{"compound": "silicon carbide (SiC)", "space_group": "F-43m", "system": "copper on the silicon sublattice at the Si-core 90° Shockley partial dislocation, Burgers vector 1/6⟨112⟩, line along ⟨110⟩, glide plane (111), core structure: glide set, with the double-period reconstruction, one defect per 12.3 Å of line", "method": "HSE06 on r2SCAN geometries", "remark": "not checked against measurements", "transition level above the bulk valence band (-1/-2, in the bulk) [eV]": 1.93}
{"compound": "silicon (Si)", "space_group": "Fd-3m", "system": "cobalt replacing silicon at the Shockley partial of 30° character, Burgers vector 1/6⟨112⟩, line along ⟨110⟩, glide plane (111), core structure: glide set, with its core atoms paired along the line, one defect per 15.4 Å of line", "method": "DFT (r2SCAN)", "remark": "not checked against measurements", "transition level above the bulk valence band (0/-1, at the core) [eV]": 0.38, "transition level above the bulk valence band (+1/0, in the bulk) [eV]": 0.19, "transition level above the bulk valence band (0/-1, in the bulk) [eV]": 0.49}